DFT results

indium gallium sulfide In5GaS8 [I-4, tetragonal], uniaxial strain ∥ [110]: -1%; r2SCAN meta-GGA; unit-cell parameter c: 7.914 Å; calculated density: 4.585 g/cm^3; mean nearest-neighbor separation: 2.465 Å; shortest Ga–neighbor distance in the first coordination shell: 2.323 Å; distance from Ga to its farthest first-shell neighbor: 2.324 Å; average strain perpendicular to the loading direction: 0.292 %
ZrTi2S4Se2 [P3m1, trigonal]; r2SCAN+D3(BJ); atomic volume: 21 Å3/atom